At the r²SCAN+rVV10 level, ZrSnTe₄ in Cmc2₁ shows a modulus of rigidity of 17 GPa and an elastic modulus of 41 GPa.